First-principles data

* CaMgGe4O10 in P1: revPBE+D3(BJ) (remark: doubtful: it includes the strain energy of another functional's geometry) energy of mixing from CaGe2O5 and MgGe2O5 in the P-1 structure 18.53 meV/atom